Computed values

MnY3K3S8 (R-3m) by r2SCAN+rVV10 -> electron band mass 1.30 mₑ
Sr3Pd2Bi4 (C2/m) by r2SCAN+rVV10 -> average interband ε₂ between 800 and 2500 nm 15